Calculated properties

pristine TiN(100), ordered monolayer of the sulfonic acid C6H6O3S (R-SO3H → RSO3* + ½ H2, R = phenyl), molecules packed at 3.2 per nm², 2 to a cell by optB88-vdW on rev-vdW-DF2 geometries (remark: not checked against measurements) -> SAM formation energy per molecule vs the unfunctionalized surface and gas-phase precursor (negative if exothermic) -3.33 eV
bare wurtzite ZnO(10-10), ordered monolayer of the thiol C6H5F9S (R-SH → RS* + H*, R = 1H,1H,2H,2H-perfluorohexyl, H* on a surface anion), molecules packed at 2.39 per nm², 2 to a cell by rev-vdW-DF2 (remark: not checked against measurements) -> SAM formation energy per molecule vs the unfunctionalized surface and gas-phase precursor (negative if exothermic) -2.37 eV, area-normalised energy of reaction between the uncoated substrate and the vapour (negative when exothermic) -5.7 eV/nm²
hydroxylated α-Al2O3(0001) surface with 15.3 bridging OH groups per nm², ordered monolayer of the aminosilane C15H36N2Si (O-H* + R-SiMe2(NMe2) → O-SiMe2R* + HNMe2, R = 11-aminoundecyl), molecules packed at 2.56 per nm², 2 to a cell by rev-vdW-DF2 (remark: not checked against measurements) -> SAM formation energy per molecule vs the unfunctionalized surface and gas-phase precursor (negative if exothermic) -1.01 eV, area-normalised energy of reaction between the uncoated substrate and the vapour (negative when exothermic) -2.6 eV/nm²
bare Al(111), ordered monolayer of the sulfonic acid C18H38O3S (R-SO3H → RSO3* + ½ H2, R = octadecyl), 4.84 molecules per nm², 1 per cell by optB88-vdW on rev-vdW-DF2 geometries (remark: not checked against measurements; a thicker slab binds a little more weakly) -> SAM formation energy per molecule vs the unfunctionalized surface and gas-phase precursor (negative if exothermic) -4.23 eV
4H-SiC(0001), with one OH on each top Si atom, ordered monolayer of the aminosilane C16H37NSi (O-H* + R-SiMe2(NMe2) → O-SiMe2R* + HNMe2, R = dodecyl), 3.05 molecules per nm², 1 per cell by BEEF-vdW on rev-vdW-DF2 geometries (remark: not checked against measurements; on the hexagonally stacked one of this polytype's two terraces; the reference surface relaxed to a lower form) -> SAM formation energy per molecule vs the unfunctionalized surface and gas-phase precursor (negative if exothermic) -0.55 eV
Pt(111) (clean surface), ordered monolayer of the carboxylic acid C8H8O2 (R-COOH → RCOO* + ½ H2, R = benzyl), molecules packed at 3.75 per nm², 1 to a cell by rev-vdW-DF2 (remark: not checked against measurements) -> SAM formation energy per molecule vs the unfunctionalized surface and gas-phase precursor (negative if exothermic) -0.85 eV, area-normalised energy of reaction between the uncoated substrate and the vapour (negative when exothermic) -3.2 eV/nm², WF of the uncoated surface 5.99 eV
bare rutile TiO2(110), ordered monolayer of the carboxylic acid C19H38O2 (R-COOH → RCOO* + H*, R = octadecyl, H* on a surface anion), 3.49 molecules per nm², 2 per cell by rev-vdW-DF2 (remark: not checked against measurements; sensitive to the slab's thickness) -> SAM formation energy per molecule vs the unfunctionalized surface and gas-phase precursor (negative if exothermic) -3.02 eV, area-normalised energy of reaction between the uncoated substrate and the vapour (negative when exothermic) -10.5 eV/nm²
Ag(111) (clean surface), ordered monolayer of the phosphonic acid C18H39O3P (R-PO(OH)2 → RPO3* + H2, R = octadecyl), molecules packed at 3.97 per nm², 2 to a cell by BEEF-vdW on rev-vdW-DF2 geometries (remark: not checked against measurements) -> SAM formation energy per molecule vs the unfunctionalized surface and gas-phase precursor (negative if exothermic) -0.52 eV, WF of the uncoated surface 4.67 eV